{"formula": "theta-tantalum mononitride", "case": "Ta-site Rh, site fraction 1/18", "xc": "DFT-PBEsol", "N(E) within ~0.4 eV of E_F [states/eV per atom]": 0.114}
{"formula": "TiHf₂N₃ (100)", "sg": "P2₁/m, #11", "case": "16.2 Å thick film", "xc": "r2SCAN+SOC", "N(E) within ~0.2 eV of E_F [states/eV per atom]": 0.391}
{"formula": "Al₃Mn", "sg": "P4₂/mnm, #136", "xc": "DFT-PBEsol", "volume per atom [Å³ per atom]": 15.9}
{"formula": "Mo₄W₃Nb₂ (112̄0)", "sg": "P3̄m1, #164", "case": "6.7 Å thick film", "xc": "DFT-r2SCAN", "N(E) within ~0.2 eV of E_F [states/eV per atom]": 0.875}
{"formula": "Hf2Cr3Al", "sg": "R-3m", "xc": "AM05", "N(E) within ~0.4 eV of E_F [states/eV per atom]": 1.127}
{"formula": "Ni₆CoHf₂ (001)", "sg": "C2/m, #12", "case": "11.9 Å thick film", "xc": "r2SCAN+rVV10", "N(E) within ~0.2 eV of E_F [states/eV per atom]": 0.935, "spin polarization near E_F [%]": -36.95, "largest local magnetic moment (spin contribution) [Bohr magnetons]": 1.514}
{"formula": "Al₂Nb₂Ti₃ (0001)", "sg": "R3̄m, #166", "case": "20.0 Å thick film", "xc": "DFT (LDA)", "theoretical E_gap [eV]": 0.00}
{"formula": "PdAgSn2", "sg": "P-3m1", "xc": "DFT-PBEsol", "N(E) within ~0.2 eV of E_F [states/eV per atom]": 0.344, "average electron speed at the Fermi level [10⁵ m/s]": 9.999, "Hill shear modulus [GPa]": 23.97, "aggregate Young's modulus Y (VRH) [GPa]": 66.22, "single-crystal elastic constant C11 [GPa]": 112.3, "single-crystal elastic constant C12 [GPa]": 92.83}
{"formula": "chalcopyrite AIS", "sg": "I4̄2d, #122", "case": "In-site Zr, site fraction 1/8", "xc": "EV93", "net spin magnetic moment per cell [Bohr magnetons]": 0.910, "largest local magnetic moment (spin contribution) [Bohr magnetons]": 0.480}
{"formula": "SnZrS₂Se₂", "sg": "C2/m, #12", "case": "2D sheet, 2 ML", "xc": "r2SCAN+D3(BJ)", "E_vac − E_CBM [eV]": 6.18}
{"formula": "CaAl2B2O7", "sg": "R32", "case": "In substituting for Al, 1 in 8", "xc": "DFT-PBEsol", "theoretical max. energy gap near E_F [eV]": 4.231, "theoretical gap between the highest occupied and lowest unoccupied levels [eV]": 4.231}
{"formula": "ZnAuNi₂", "case": "thin (100)-oriented layer, thickness ≈ 8 Å, indices referred to the ordered cell, Pt substituted for the outermost Au", "xc": "DFT-HSE06", "net magnetization [Bohr magnetons per atom]": 0.48}